compound, space group, system, method, remark, top zone-centre optical mode [1/cm]
Mg2YNbO6, R3, -, DFT (r2SCAN), without LO-TO splitting, 740
3R-niobium(IV) selenide, -, -, HSE06+D3(BJ), without LO-TO splitting, 307
Pb3SnSeTe3, P4/mmm, (001) plane strained biaxially by +2%, GAM, without LO-TO splitting, 108
In3AlN3P, P3m1, -, DFT-PBEsol, without LO-TO splitting, 681
Zr2TiAu, P42/mmc, -, PET-MAD-S 1.6 (machine-learned potential), without LO-TO splitting, 267
CsKNa2Te2, P4mm, -, PET-OMAD-S+D3(BJ) (machine-learned potential), without LO-TO splitting, 190
WGa, Cmcm, -, MACE-MPA-0 (machine-learned potential), without LO-TO splitting, 222
LaYO4, P1, (010) plane strained biaxially by +1.5%, DFT-PBEsol, without LO-TO splitting, 849
BaCa2PAs, P4mm, -, DFT (r2SCAN), without LO-TO splitting, 320
Ru3GeSi2, P4/mmm, -, PET-MAD-S 1.6 (machine-learned potential), without LO-TO splitting, 419
NaBC, P-6m2, -, DFT-PBEsol, without LO-TO splitting, 1071
tungsten diboride (WB2), R-3m, -, DFT (r2SCAN), without LO-TO splitting, 752